With HSE06 on r2SCAN geometries, we obtain for a Ga atom (bonded to 5 O; 3.37 Å from the defect) at interstitial H (charge -1; as a hydroxyl; nearest metals Ga at 2.4 Å, Ga at 2.4 Å, Zn at 2.9 Å, Ga at 2.9 Å and Ga at 3.3 Å) in amorphous Ga-Zn-O with Ga:Zn = 5:1 (remark: such values missed their lab check; a learned potential made the glass; metals trap two of the electrons, and in HSE06 such forms are almost never as stable as charge +1; the sign means little, as η is near 1) a ⁷¹Ga C_Q of 22.3 MHz. With r2SCAN with semicore states, we obtain for a Ga atom (bonded to 4 O at 1.80 to 1.89 Å) (the lower in coupling of 2 such) in low-density amorphous InGaZnO4 (5.24 g/cm³) (defect-free, quenched sample 2) (remark: such values missed their lab check; a learned potential made the glass; the sign means little, as η is near 1) a ⁷¹Ga C_Q of -19.2 MHz. Calculations on a Ga atom (bonded to 6 O; 3.35 Å from the defect) at interstitial H (charge -1; as H on metal; nearest metals In at 1.8 Å, In at 2.1 Å, Ga at 2.9 Å, In at 3.0 Å and Ga at 3.4 Å) in amorphous oxide with a metal composition of In:Ga:Zn = 2:3:1 with HSE06 on r2SCAN geometries (remark: such values missed their lab check; a learned potential made the glass; usually not the lowest form at this charge) yield a ⁷¹Ga C_Q of 9.5 MHz. Calculations on a Ga atom (bonded to 4 O; 2.37 Å from the defect) at interstitial H (charge +1; as a hydroxyl; nearest metals Ga at 2.4 Å, In at 2.7 Å, Ga at 2.8 Å, In at 2.9 Å and In at 3.1 Å) in amorphous In-Ga-O with In:Ga = 1:1 with LAK on r2SCAN geometries (remark: such values missed their lab check; a learned potential made the glass; includes a lasting rearrangement of the glass) yield a ⁷¹Ga C_Q of 17.5 MHz. Calculations on a Ga atom (bonded to 4 O; 3.12 Å from the defect) at interstitial H (charge -1; as a hydroxyl; nearest metals Zn at 2.6 Å, In at 2.6 Å, In at 2.7 Å, Ga at 2.8 Å and Ga at 3.1 Å) in amorphous oxide with a metal composition of In:Ga:Zn = 4:2:3 with r2SCAN (remark: such values missed their lab check; a learned potential made the glass; it may ionize in a larger cell; metals trap two of the electrons, and in HSE06 such forms are almost never as stable as charge +1; the sign means little, as η is near 1) yield a ⁷¹Ga C_Q of -8.3 MHz and a quadrupole asymmetry parameter η of 0.92. Calculations on a Ga atom (bonded to 4 O; 3.89 Å from the defect) at an O vacancy (charge 0; the missing O was bonded to 2 In and 1 Ga; nearest metals In at 1.7 Å, In at 2.3 Å, Ga at 2.4 Å, Ga at 3.1 Å and Zn at 3.5 Å) in amorphous oxide with a metal composition of In:Ga:Zn = 3:1:2 with r2SCAN (remark: such values missed their lab check; a learned potential made the glass; it may ionize in a larger cell) yield a ⁷¹Ga C_Q of 18.7 MHz and a quadrupole asymmetry parameter η of 0.31. With HSE06 on r2SCAN geometries, we obtain for a Ga atom (bonded to 4 O; to 5 O without the defect; 3.73 Å from the defect) at interstitial H (charge -1; as H on metal; nearest metals Ga at 1.6 Å, Ga at 2.4 Å, Zn at 2.5 Å, Zn at 3.0 Å and In at 3.5 Å) in amorphous oxide with a metal composition of In:Ga:Zn = 2:2:1 (remark: such values missed their lab check; a learned potential made the glass; usually not the lowest form at this charge; includes a lasting rearrangement of the glass; the sign means little, as η is near 1) a ⁷¹Ga C_Q of -14.8 MHz. Calculations on a Ga atom (bonded to 4 O; to 5 O without the defect; 3.67 Å from the defect) at interstitial H (charge +1; as a hydroxyl; nearest metals In at 2.5 Å, In at 2.8 Å, In at 2.9 Å, In at 3.1 Å and In at 3.1 Å) in amorphous In-Ga-Zn oxide (In:Ga:Zn = 3:1:1) with HSE06 on r2SCAN geometries (remark: such values missed their lab check; a learned potential made the glass) yield a ⁷¹Ga C_Q of 16.0 MHz. Calculations on a Ga atom (neighbours O at 1.85, 1.93, 2.02 and 2.03 Å; H at 1.61 Å; nearest metal Ga at 2.72 Å; 1.61 Å from the defect) at an O vacancy holding one H (charge +1; as H on metal; the missing O was bonded to 3 Ga; nearest metals Ga at 1.9 Å, Ga at 2.4 Å, Ga at 2.6 Å, Ga at 3.0 Å and Zn at 3.3 Å) in amorphous Ga-Zn-O with Ga:Zn = 2:1 with HSE06 on r2SCAN geometries (remark: such values missed their lab check; a learned potential made the glass; includes a lasting rearrangement of the glass; the sign means little, as η is near 1) yield a ⁷¹Ga C_Q of 14.4 MHz and a quadrupole asymmetry parameter η of 0.96. Calculations on a Ga atom (bonded to 4 O; 2.43 Å from the defect) at interstitial H (charge +1; as a hydroxyl; nearest metals Zn at 2.3 Å, Ga at 2.4 Å, Ga at 2.8 Å, Zn at 3.0 Å and Zn at 3.1 Å) in amorphous Ga-Zn-O with Ga:Zn = 1:2 with r2SCAN (remark: such values missed their lab check; a learned potential made the glass; includes a lasting rearrangement of the glass) yield a ⁷¹Ga C_Q of 25.3 MHz and a quadrupole asymmetry parameter η of 0.54. Calculations on a Ga atom (bonded to 4 O; 3.32 Å from the defect) at interstitial H (charge -1; as H on metal; nearest metals Ga at 1.5 Å, Ga at 3.0 Å, Ga at 3.1 Å, Ga at 3.1 Å and Ga at 3.2 Å) in a-Ga2O3 with LAK on r2SCAN geometries (remark: such values missed their lab check; a learned potential made the glass; usually not the lowest form at this charge) yield a ⁷¹Ga C_Q of -14.0 MHz. With r2SCAN, we obtain for a Ga atom (bonded to 5 O; 2.35 Å from the defect) at interstitial H (charge -1; as a hydroxyl; nearest metals Ga at 2.3 Å, Zn at 2.5 Å, Ga at 2.6 Å, In at 2.8 Å and In at 2.8 Å) in amorphous In-Ga-Zn oxide (In:Ga:Zn = 3:2:1) (remark: such values missed their lab check; a learned potential made the glass; metals trap two of the electrons, and in HSE06 such forms are almost never as stable as charge +1; includes a lasting rearrangement of the glass) a ⁷¹Ga C_Q of -4.6 MHz and a quadrupole asymmetry parameter η of 0.45.